RPBE run on Ni substituting for Sc at the Σ5 (310)[001] symmetric tilt grain boundary in L1_2-Al3Sc, solute coverage of one atom per 1.06 nm² (remark: not checked against measurements) finished: free-surface minus interface segregation energy per solute atom (Rice-Wang, negative = embrittling), with the solute at its as-cleaved surface site = 0.64 eV
PBEsol on r2SCAN geometries run on interstitially incorporated Rh in amorphous TeO2, q = +3 e, Fermi level in mid-gap, arithmetic mean over the global-minimum sites of the cells (remark: not checked against measurements; a learned potential made the glass) finished: solution energy relative to bulk Rh = 1.75 eV, solution energy relative to an isolated Rh atom = -4.92 eV